Simulation summary

When electron carriers in copper gallium ditelluride (space group P3m1) is calculated with r²SCAN + spin-orbit coupling (remark: The undoped crystal's own electrons and holes change the coefficient by 10 μV/K or more up to 10²⁰ per cm³ at 300 K, up to 10²¹ at 600 K and up to 10²¹ at 900 K, and the second set's often at heavier doping and lower temperature too. Those values hang on the overlap, and on giving electrons and holes the same relaxation time. r2SCAN can close a real gap), the Seebeck coefficient at 600 K (doping 1e+18 per cm³) is -72 μV/K, the Seebeck coefficient at 600 K (doping 1e+19 per cm³) is -73 μV/K, the Seebeck coefficient at 600 K (doping 1e+20 per cm³) is -82 μV/K and the Seebeck coefficient at 600 K (doping 1e+21 per cm³) is -88 μV/K.

We ran r²SCAN on SnPtLa (space group P-62m) and found that its electron phonon coupling lambda is 0.18, its three lowest branches share of lambda is 23 %, its superconducting temperature is 0.00 K, its superconducting temperature anisotropic is 0.00 K, its Sommerfeld coefficient with phonon enhancement is 2.1 mJ/(K² mol of formula units) and its states of both spins at Fermi level is 0.25 per eV per atom.